Computed values

With SevenNet-l3i5 (machine-learned potential), we obtain for orthorhombic CrGe2Se3 (No. 71) a lowest zone-centre optic mode frequency (negative when imaginary) of -74.06 cm⁻¹. With GLLB-SC, we obtain for rhombohedral TiMg2GeO6 (No. 146) (at p = 20 GPa) (remark: doubtful) a m_e* of 2.32 m_e. Calculations on trigonal Sn2ZnNi (No. 164) (at p = 2.5 GPa) with DFT-LDA yield an electronic density of states near the Fermi level (within about 0.2 eV) of 0.357 states/eV per atom and a Fermi velocity averaged over the Fermi surface of 9.345 10⁵ m/s. Calculations on V2Nb (P-3m1) with DFT (PBE) yield an electronic density of states near the Fermi level (within about 0.2 eV) of 1.666 states/eV per atom.